Crystal, Case, Theory, Remark, Anharmonic vibrational frequency in the Morse approximation [cm-1]
β-Si3N4(0001) with 6.0 NH2 and 6.0 NH per nm², "band of the symmetric N-H stretch of weakly hydrogen-bonded NH2 bonded to Si (3 modes per cell) at the reacting site before the step N-H* + Si(nPr)Cl3 → N-Si(nPr)Cl2* + HCl, 1.5 nm² cell", r2SCAN+rVV10, such values missed their lab check in r2SCAN+rVV10; rough for a hydrogen-bonded group, 3339
amorphous SiO2 surface model (OH coverage = 4.1 nm⁻²), "band of the O-H stretch of hydrogen-bonded OH bonded to Si (the lower in wavenumber of 2 such; one mode per cell) at the reacting site before the step O-SiHCl2* + H2O → O-SiHCl(OH)* + HCl (earlier: SiHCl3 binds at O-H and loses Cl as HCl), 1.5 nm² supercell", r2SCAN+rVV10, "such values missed their lab check in r2SCAN+rVV10; one small patch, and a learned potential made the glass; rough for a hydrogen-bonded group", 3169
"hydroxylated α-Al2O3(0001), with 15.3 bridging OH per nm²", "band of the O-H stretch of hydrogen-bonded OH bonded to two Al and Hf (2 modes per cell) at the reacting site after the step O-H* + Hf(MeCp)2Me(OMe) → O-Hf(MeCp)2(OMe)* + CH4, 1.4 nm² cell", r2SCAN+rVV10, such values missed their lab check in r2SCAN+rVV10; the product may have lower forms; rough for a hydrogen-bonded group, 3232
"4H-SiC(0001), with one OH on each top Si atom", "band of the O-H stretch of hydrogen-bonded OH bonded to Si (12 modes per cell), 1.0 nm² cell", r2SCAN+rVV10, an idealized termination; rough for a hydrogen-bonded group, 3439
"Si(100)-(2×1), with one NH2 and one H on each dimer, and every NH2 on the same side of the row", "band of the N-H stretch of weakly hydrogen-bonded NH bonded to Mo and Si (one mode per cell) at the reacting site after the step N-H* + MoO2Cl2 → N-MoO2Cl* + HCl, 1.2 nm² cell", r2SCAN+rVV10, the product may have lower forms; rough for a hydrogen-bonded group, 3011
"AlN(10-10), with one NH2 on each top Al and one H on each top N", "band of the N-H stretch of hydrogen-bonded NH bonded to three Al (one mode per cell) at the reacting site after the step N-H* + SiMe3(NMe2) → N-SiMe3* + HNMe2, 0.9 nm² cell", r2SCAN+rVV10, the product may have lower forms; rough for a hydrogen-bonded group, 3037
amorphous Ta2O5 surface model (OH coverage = 4.7 nm⁻²), "band of the O-H stretch of hydrogen-bonded OH bonded to Ta (one mode per cell), 1.3 nm² supercell", r2SCAN+rVV10, "such values missed their lab check in r2SCAN+rVV10; one small patch, and a learned potential made the glass; rough for a hydrogen-bonded group", 3254